formula	case	functional	remark	mass-weighted displacement ΔQ between charge states +1 and 0 [amu^½ Å]	maximum atomic displacement between charge states +1 and 0 [Å]
monoclinic hafnium dioxide	Ta substituting for Hf paired with Sn substituting for Hf (TaHf–SnHf), total magnetic moment 0 μB for q = +1 and 1 μB for q = 0, metastable configuration at q = 0	DFT-HSE06	one charge is never the lowest (negative U)	1.70	0.16